- MgSnAsP [I212121, no. 24]: r2SCAN+rVV10 nearest neighbours (Sn–P) 2.53 Å, nearest neighbours (Mg–P) 2.54 Å, nearest neighbours (Sn–As) 2.60 Å
- AgCuHgSiS4 [I-4, no. 82]: r2SCAN nearest neighbours (Si–S) 2.15 Å, nearest neighbours (Cu–S) 2.29 Å, nearest neighbours (Ag–S) 2.53 Å, nearest neighbours (Hg–S) 2.60 Å
- Ni2InSbO6 [R3, no. 146]: r2SCAN+U nearest neighbours (Sb–O) 1.98 Å, nearest neighbours (Ni–O) 2.03 Å, nearest neighbours (In–O) 2.10 Å
- Ba4NiPd [C2/c, no. 15]: r2SCAN+rVV10 nearest neighbours (Ba–Ni) 2.97 Å, nearest neighbours (Ba–Pd) 3.07 Å
- TaAs2 [C2/m, no. 12]: r2SCAN nearest neighbours (As–As) 2.43 Å, nearest neighbours (Ta–As) 2.66 Å
- YRhZn [Cmcm, no. 63]: r2SCAN nearest neighbours (Rh–Zn) 2.62 Å, nearest neighbours (Y–Rh) 2.88 Å
- Ta2PdTe6 [C2/m]: r2SCAN+rVV10 nearest neighbours (Pd–Te) 2.62 Å, nearest neighbours (Ta–Te) 2.80 Å
- PdZr2Se6 [C2/m, no. 12]: r2SCAN+rVV10 nearest neighbours (Pd–Se) 2.44 Å, nearest neighbours (Zr–Se) 2.69 Å
- C5A3 (Ca5Al6O14): r2SCAN nearest neighbours (Al–O) 1.74 Å, nearest neighbours (Ca–O) 2.27 Å
- ZrCoIrIn [F-43m]: r2SCAN nearest neighbours (Co–In) 2.78 Å, nearest neighbours (Ir–In) 2.78 Å, nearest neighbours (Zr–Co) 2.78 Å
- Nb2CP [P63/mmc, no. 194]: r2SCAN nearest neighbours (Nb–C) 2.23 Å, nearest neighbours (Nb–P) 2.58 Å
- Fe5O7 [C2/m, no. 12]: r2SCAN nearest neighbours (Fe–O) 1.97 Å
- SrMgSbBr [R-3m]: r2SCAN+rVV10 nearest neighbours (Mg–Sb) 2.87 Å, nearest neighbours (Sr–Br) 3.06 Å
- Sn2P2S6 [C2/m, no. 12]: r2SCAN+rVV10 nearest neighbours (P–S) 2.01 Å, nearest neighbours (Sn–S) 2.74 Å
- Ba2MgC6O6N6 [R-3, no. 148]: r2SCAN nearest neighbours (C–O) 1.29 Å, nearest neighbours (C–N) 1.34 Å, nearest neighbours (Mg–O) 2.12 Å, nearest neighbours (Ba–N) 2.82 Å
- SrGe2I6 [C2/m, no. 12]: r2SCAN+rVV10 nearest neighbours (Ge–I) 2.96 Å, nearest neighbours (Sr–I) 3.23 Å
- ZnInGaO4 [R3m, no. 160]: r2SCAN nearest neighbours (Ga–O) 1.91 Å, nearest neighbours (Zn–O) 1.97 Å, nearest neighbours (In–O) 2.19 Å
- PtTiTe2 [P21/c, no. 14]: r2SCAN+rVV10 nearest neighbours (Pt–Te) 2.64 Å, nearest neighbours (Pt–Ti) 2.68 Å
- LaNI [C2/m]: r2SCAN+rVV10 nearest neighbours (N–N) 1.40 Å, nearest neighbours (La–N) 2.37 Å, nearest neighbours (La–I) 3.26 Å
- GaP3O9 [P21/c, no. 14]: r2SCAN nearest neighbours (P–O) 1.48 Å, nearest neighbours (Ga–O) 1.93 Å
- Ca2CuGe2 [C2/m, no. 12]: r2SCAN nearest neighbours (Cu–Ge) 2.50 Å, nearest neighbours (Ca–Ge) 3.04 Å
- ZnSn3Sb4 [R3m, no. 160]: r2SCAN+rVV10 nearest neighbours (Zn–Sb) 2.58 Å, nearest neighbours (Sn–Sb) 2.81 Å
- U3Si2C2 [I4/mmm, no. 139]: r2SCAN nearest neighbours (Si–C) 1.89 Å, nearest neighbours (U–C) 2.26 Å, nearest neighbours (U–Si) 3.03 Å
- stannite Cu2HgSnTe4: r2SCAN+rVV10 nearest neighbours (Cu–Te) 2.57 Å, nearest neighbours (Sn–Te) 2.80 Å, nearest neighbours (Hg–Te) 2.83 Å